Crystal; Case; Theory; Remark; O 1s BE shift vs. mean O BE of the defect-free film [eV]
a-In–Ga–Zn–O with cation ratio In:Ga:Zn = 2:1:2; "O atom (neighbours Ga at 1.84 Å (which has 4 O), Ga at 1.90 Å (3 O), In at 2.10 Å (5 O); 2.87 Å from the defect) at an O vacancy holding one H (charge -1; as H on metal; the missing O was bonded to 2 Ga and 1 Zn; nearest metals Zn at 1.7 Å, Ga at 1.8 Å, Ga at 2.6 Å, Zn at 2.9 Å and In at 3.2 Å)"; LAK ΔSCF on r2SCAN geometries; "not checked against measurements; a learned potential made the glass; it may ionize in a larger cell; metals trap two of the electrons, and in HSE06 such forms are almost never as stable as charge +1; includes a lasting rearrangement of the glass; without the cell's charged background, about 0.2 eV higher per unit of positive charge"; 0.11